DFT (r2SCAN) gives K2AuBr2Cl2 (Cmmm) (-0.5% biaxial strain in the (001) plane) a volume per atom of 31.4 Å3/atom.

r2SCAN+SOC gives CMo (Cmcm, orthorhombic) (pressure: 12 GPa) an electronic DOS in a window of about ±0.2 eV centered on the Fermi energy of 0.449 states/eV per atom and an average electron speed at the Fermi level of 6.273 10⁵ m/s.

hybrid DFT (HSE06) predicts that ordered Ta<sub>0.5</sub>Nb<sub>0.5</sub>Ge<sub>0.5</sub>Si<sub>1.5</sub> (P4mm, tetragonal) has an electronic DOS in a window of about ±0.4 eV centered on the Fermi energy of 0.235 states/eV per atom.

HISS predicts that ordered Hg<sub>0.5</sub>Cd<sub>0.5</sub>Se<sub>0.25</sub>Te<sub>0.75</sub> (Fmm2, orthorhombic) has a computed energy band gap of 0.91 eV.

MACE-MPA-0 (machine-learned potential) gives CoHf<sub>4</sub>Zn (P4/mmm, tetragonal) an ω<sub>max</sub>(Γ) of the simulation cell of 166.2 cm^-1.

hybrid DFT (HSE06) gives Cl<sub>3</sub>Li<sub>7</sub>O<sub>2</sub> (I4/mmm, tetragonal) (pressure: 1.5 GPa) a computed energy band gap of 6.74 eV.

r2SCAN+SOC predicts that AgAuIn<sub>3</sub>Sn (Pmm2, orthorhombic) (pressure: 3 GPa) has a volume per atom of 23.1 Å3/atom.

hybrid DFT (HSE06) predicts that ZrV2Ru3 (P4/mmm) has an electronic DOS in a window of about ±0.2 eV centered on the Fermi energy of 0.442 states/eV per atom.

hybrid DFT (HSE06) gives La4NiAl3 (Pmm2) (remark: without LO-TO splitting) a maximum zone-center phonon frequency (no LO-TO splitting) of 325 cm^-1.

DFT (PBEsol) predicts that Cd2GeTe4 (I-4) has a stiffness matrix element C33 of 38.40 GPa, a stiffness matrix element C44 of 18.85 GPa, a Poisson's ratio ν<sub>H</sub> in the Hill approximation of 0.283, a speed of sound (longitudinal, polycrystalline) of 2.943 km s⁻¹, a polycrystalline transverse sound velocity of 1.619 km s⁻¹ and a Debye temperature (elastic) of 169.3 K.

r2SCAN+D3(BJ) predicts that ordered In<sub>0.375</sub>Ga<sub>0.625</sub>Se<sub>0.625</sub>S<sub>0.375</sub> (P3m1, trigonal) (+0.75% isotropic strain within the (0001) plane) has a volume per atom of 25.4 Å3/atom.

HSE12s gives ZrCuGe2 (P4/nmm) (remark: doubtful: the k-mesh, or the interpolation on it, may be too coarse) an electronic DOS in a window of about ±0.2 eV centered on the Fermi energy of 0.345 states/eV per atom.